We ran hybrid DFT (HSE06) on Zn substituting for Al (Zn(Al)) in wurtzite AlN (charge 0, spin 1/2, about C3v symmetry, nucleus: Al with 4 N at 1.85 to 1.91 Å, 3.76 Å from the atom with the most spin, mean of 6 alike) (remark: the isotropic part lacks core polarization) and found that its ²⁷Al isotropic hyperfine coupling constant is -2.12 MHz and its ²⁷Al anisotropic hyperfine constant b (A∥ = a + 2b) is 0.28 MHz.

We ran DD-PBE0 on HSE06 geometries on the Zr-Zr pair (Zr(Al)–Zr(Al)) in α-Al2O3 (charge +1, spin 1/2, about D3 symmetry, nucleus: Al with 6 O at 1.81 to 2.00 Å, 2.93 Å from the atom with the most spin, mean of 6 alike) (remark: the isotropic part lacks core polarization) and found that its ²⁷Al isotropic hyperfine coupling constant is 2.72 MHz and its ²⁷Al anisotropic hyperfine constant b (A∥ = a + 2b) is 0.40 MHz.